{"compound": "Mn3Pd2Ga", "space_group": "C2/m", "method": "DFT-r2SCAN", "net spin moment [μ_B/atom]": 0.00}
{"compound": "LaSnTaO6", "space_group": "P2_1/c", "method": "r²SCAN+rVV10", "net spin moment [μ_B/atom]": 0.00}
{"compound": "Ca4P2Se", "space_group": "Pnma", "method": "DFT-r2SCAN", "net spin moment [μ_B/atom]": 0.00}
{"compound": "Ir2S3", "space_group": "Pbcn", "method": "r²SCAN+rVV10", "net spin moment [μ_B/atom]": 0.00}
{"compound": "PtZrIrS5", "space_group": "R-3m", "method": "r²SCAN+rVV10", "net spin moment [μ_B/atom]": 0.00}
{"compound": "CsRb2I2", "space_group": "P4/nmm", "method": "rev-vdW-DF2", "net spin moment [μ_B/atom]": 0.00}
{"compound": "CrMoF7", "space_group": "P1", "method": "r²SCAN+U+rVV10", "net spin moment [μ_B/atom]": 0.00}
{"compound": "Ni2SnRuO6", "space_group": "R3", "method": "r²SCAN+U+rVV10", "remark": "the magnetic order is undecided", "net spin moment [μ_B/atom]": 0.05}